* PbTiAlSnO6 (Pm): LAK (remark: doubtful: it includes the strain energy of another functional's geometry) E_mix (ref. PbTi2SnO6 and PbAl2SnO6, both Amm2) 79.92 meV/atom